Computed values

| compound | symmetry | functional | remark | result |
|---|---|---|---|---|
| SnSiO4 | Cmmm | GW (G₀W₀@PBE) | - | calculated lowest direct band-gap energy E_dir 4.394 eV |
| In3La | Pm-3m, #221 | PBE+D3(BJ) | doubtful | average electron speed at the Fermi level 5.605 10⁵ m/s |